{"compound": "TaW₃Se₈", "space_group": "P6̄m2, No. 187", "method": "LDA+SOC", "density of states within about 0.4 eV of the Fermi level [states/eV per atom]": 0.223}
{"compound": "PtLi₃NaO₄", "space_group": "P1, No. 1", "system": "54% unlike-species pairs, Cm ordering", "method": "r2SCAN", "density of states within about 0.4 eV of the Fermi level [states/eV per atom]": 0.603, "energy relative to the Cm order with 58% unlike pairs [meV/atom]": 51.39}
{"compound": "Pt₄Ca₄Si₃Ge", "space_group": "R3, No. 146", "method": "v2-sregTM", "density of states within about 0.4 eV of the Fermi level [states/eV per atom]": 0.285}
{"compound": "Al₁₂Pt₃Co", "space_group": "P4/mmm, No. 123", "system": "under biaxial strain of -2.25% in the (001) plane, other dimensions fixed", "method": "WC", "density of states within about 0.4 eV of the Fermi level [states/eV per atom]": 0.395}
{"compound": "SnAl₅Rh₂Y₆Ge₄", "space_group": "Amm2, No. 38", "method": "r2SCAN+D3(BJ)", "density of states within about 0.4 eV of the Fermi level [states/eV per atom]": 0.340}
{"compound": "Zr₃Ge₄", "space_group": "Cmcm, No. 63", "system": "(100) biaxial strain, ε = +1%", "method": "r2SCAN", "density of states within about 0.4 eV of the Fermi level [states/eV per atom]": 0.397, "energy relative to the unstrained cell [meV/atom]": 2.290, "mean in-plane stress, positive in tension [GPa]": 1.992}
{"compound": "Zr₂SeS", "space_group": "Ama2, No. 40", "method": "GFN1-xTB (tight binding)", "density of states within about 0.4 eV of the Fermi level [states/eV per atom]": 3.600, "energy relative to the Imma order [meV/atom]": -6.127}
{"compound": "NiPdPtSi₃", "space_group": "Pm, No. 6", "method": "PBEsol", "density of states within about 0.4 eV of the Fermi level [states/eV per atom]": 0.268}
{"compound": "Ag₂Au₈NbTa", "space_group": "P4/mmm, No. 123", "system": "-0.75% [001] uniaxial strain", "method": "rMS-RPBEl", "density of states within about 0.4 eV of the Fermi level [states/eV per atom]": 0.464}
{"compound": "Sn₃Si₃P₈", "space_group": "Pm, No. 6", "method": "LDA", "density of states within about 0.4 eV of the Fermi level [states/eV per atom]": 0.194}
{"compound": "BaSrCo4P8", "space_group": "P4/mmm", "system": "at 6 GPa", "method": "r2SCAN", "density of states within about 0.4 eV of the Fermi level [states/eV per atom]": 0.528}
{"compound": "Cu₃CdTi₈", "space_group": "C2/m, No. 12", "method": "HLE17", "density of states within about 0.4 eV of the Fermi level [states/eV per atom]": 1.203}
{"compound": "SnFeMn", "space_group": "Pnma, No. 62", "method": "vdW-DF-cx", "density of states within about 0.4 eV of the Fermi level [states/eV per atom]": 0.784, "spin polarisation near the Fermi level [%]": -36.40, "largest spin moment on one atom [μB]": 2.654}
{"compound": "Sn₃InAu₁₀Co₂", "space_group": "Cm, No. 8", "system": "FM spin arrangement", "method": "PBEsol", "density of states within about 0.4 eV of the Fermi level [states/eV per atom]": 0.618, "spin polarisation near the Fermi level [%]": -41.62, "largest spin moment on one atom [μB]": 1.290}
{"compound": "Ti₄HfS₁₀", "space_group": "P3̄m1, No. 164", "system": "(0001) biaxial strain, ε = -3%", "method": "vdW-DF-cx", "density of states within about 0.4 eV of the Fermi level [states/eV per atom]": 0.214}
{"compound": "HfMoSn2Se8", "space_group": "C2/m", "system": "-2.25% biaxial strain in the (010) plane", "method": "rev-vdW-DF2", "density of states within about 0.4 eV of the Fermi level [states/eV per atom]": 0.501, "spin polarisation near the Fermi level [%]": 2.68, "largest spin moment on one atom [μB]": 0.149, "energy relative to the unstrained cell [meV/atom]": 6.611, "mean in-plane stress, positive in tension [GPa]": -1.929}